{"compound": "W3GeSi5", "space_group": "Cm", "system": "+2.4% biaxial strain in the (001) plane", "method": "PET-OMAD-S (machine-learned potential)", "strain energy [meV/atom]": 21.30, "half-trace of the in-plane stress tensor (compression negative) [GPa]": 10.11}
{"compound": "InB5N4Sb2", "space_group": "Cm", "method": "rev-vdW-DF2", "remark": "doubtful: the cells may differ in a second way, such as a distortion that only some of them made, so their differences needn't come from the stated change", "atomic volume [Å3/atom]": 13.4}
{"compound": "TiO2-II", "space_group": "Pbcn", "system": "+0.75% biaxial strain in the (100) plane", "method": "MACE-MPA-0 (machine-learned potential)", "strain energy [meV/atom]": 1.028, "half-trace of the in-plane stress tensor (compression negative) [GPa]": 2.064}
{"compound": "zinc vanadium selenide ZnV2Se4", "space_group": "Fd-3m", "method": "PBE", "ρ [g/cm^3]": 5.342, "mean distance to the closest neighbouring atom [Å]": 2.491, "unit cell dimension a [Å]": 10.63, "average nearest-neighbor distance at the 6-coordinate V site [Å]": 2.570}
{"compound": "TaWMo2", "space_group": "P2/m", "system": "+2% biaxial strain in the (001) plane, other dimensions held", "method": "r²SCAN", "mean distance to the closest neighbouring atom [Å]": 2.775, "shortest Mo nearest-neighbour distance [Å]": 2.774, "longest Mo bond length in the first coordination shell [Å]": 2.830}
{"compound": "AuAlO3", "space_group": "C2/c", "method": "WC", "reciprocal of the direction-averaged inverse hole effective mass [m_0]": 1.728}
{"compound": "fluorite PrO2", "space_group": "Fm-3m", "system": "at 4 GPa", "method": "PBEsol+U", "remark": "without LO-TO splitting", "highest phonon wavenumber at q = 0 (without LO–TO splitting) [cm⁻¹]": 634}
{"compound": "GeSiC2", "space_group": "P-6m2", "system": "at p = 4 GPa", "method": "PBE+D2", "calculated band gap E_g [eV]": 1.03}
{"compound": "AgCuAs2S2", "space_group": "Pmn2_1", "system": "uniaxially strained by -1% along [100]", "method": "PET-OMAD-S (machine-learned potential)", "strain energy [meV/atom]": 0.331, "σ (uniaxial, tension positive) [GPa]": -0.511}
{"compound": "LiRhAl2", "space_group": "Fm-3m", "method": "optB86b-vdW", "DOS near E_F (about ±0.2 eV) [states/eV per atom]": 0.373, "average v_F [10⁵ m/s]": 8.154, "polycrystalline shear modulus in the Voigt-Reuss-Hill approximation [GPa]": 60.45, "modulus of elasticity (Hill average) [GPa]": 155.9, "elastic constant C11 [GPa]": 161.0, "elastic constant C12 [GPa]": 104.7}
{"compound": "intermetallic NbRuRhCo", "space_group": "Pmmm", "system": "(001)-plane biaxial strain: +1.5%", "method": "PBEsol", "DOS near E_F (about ±0.2 eV) [states/eV per atom]": 0.914, "average v_F [10⁵ m/s]": 3.931, "strain energy [meV/atom]": 7.549, "half-trace of the in-plane stress tensor (compression negative) [GPa]": 6.183}
{"compound": "AgCuNiSn", "space_group": "F-43m", "system": "+1% biaxial strain in the (001) plane", "method": "PET-MAD-S 1.6 (machine-learned potential)", "atomic volume [Å3/atom]": 15.0}